Calculated properties

Within DD-PBE0 on HSE06 geometries, Mg replacing Zn complexed with W replacing In in ZnGaInO4 [P2/m, monoclinic] (Ga and Zn ordered in rows, charge +2, spin 1/2, on the In site with 6 O at a mean 2.19 Å, about C1 symmetry, nucleus: In with 6 O at 2.13 to 2.29 Å, 3.35 Å from the atom with the most spin, mean of 2 alike) (remark: sensitive to the k-mesh; the isotropic part lacks core polarization) is found to have an A_iso(¹¹⁵In) of 367 MHz and a b(¹¹⁵In) (A∥ = a + 2b) of 5.52 MHz.
Mo replacing In in cubic In2O3 (charge +2, spin 1/2, on the In site with 6 O at a mean 2.19 Å, about C2 symmetry, nucleus: In with 6 O at 2.17 to 2.22 Å, 5.12 Å from the atom with the most spin) was studied in DD-PBE0 on HSE06 geometries (remark: the isotropic part lacks core polarization), where its A_iso(¹¹⁵In) equals 7.64 MHz and its b(¹¹⁵In) (A∥ = a + 2b) equals 0.24 MHz.
Si replacing In complexed with a vacancy on the In sublattice in zinc-blende InP (charge -1, spin 1/2, about C1 symmetry, nucleus: In with 4 P at 2.54 to 2.57 Å, 2.55 Å from the atom with the most spin) was studied in HSE06 (remark: the isotropic part lacks core polarization), where its A_iso(¹¹⁵In) equals -96.1 MHz and its b(¹¹⁵In) (A∥ = a + 2b) equals 2.79 MHz.
Within r²SCAN on HSE06 geometries, Fe on Ga's site next to In on Ga's site in β-Ga2O3 [C2/m] (charge +1, spin 2, on the Ga site with 6 O at a mean 2.00 Å and the Ga site with 6 O at a mean 2.00 Å, about C1 symmetry, nucleus: In with 6 O at 2.06 to 2.21 Å, part of the defect, 3.12 Å from the atom with the most spin) (remark: the ground state is unsure; the isotropic part lacks core polarization) is found to have an A_iso(¹¹⁵In) of 17.9 MHz and a b(¹¹⁵In) (A∥ = a + 2b) of 1.17 MHz.